Computed values

* amorphous InGaZnO4 of low density (5.53 g/cm³), O atom (bonded to 1 In, 1 Ga and 1 Zn; 3.59 Å from the defect) at an O vacancy (charge +2; the missing O was bonded to 1 In, 1 Ga and 1 Zn; nearest metals Ga at 1.8 Å, Zn at 1.8 Å, In at 2.2 Å, Zn at 2.8 Å and Zn at 3.3 Å): LAK on r²SCAN geometries (remark: such values missed their lab check; a learned potential made the glass) quadrupole coupling C_Q of ¹⁷O -4.85 MHz